We ran PET-OMAD-S+D3(BJ) (machine-learned potential) on tetragonal BiOBr (-4.5% biaxial strain in the (001) plane) (remark: doubtful: it relaxed to a cell whose proportions differ from the given one's by over 8%) and found that its elastic strain energy is 36.49 meV/atom and its average in-plane normal stress (+ tensile, − compressive) is -6.681 GPa.